Computed values

tetragonal ordered HfGe0.5Si0.5O4 in I-4 | PBE (remark: doubtful) | direction-averaged hole mass mh (harmonic mean): 1.496 m_e
tetragonal silver aluminium telluride in I-42d | r2SCAN | direction-averaged hole mass mh (harmonic mean): 0.311 m_e
rhombohedral gallium(II) sulfide in R-3m, atomically thin sheet, 3-layer-thick film | PBE+D4 | direction-averaged hole mass mh (harmonic mean): 4.589 m_e
trigonal ordered LiIn0.5Ga0.5O2 in P-3m1 | r2SCAN | direction-averaged hole mass mh (harmonic mean): 1.476 m_e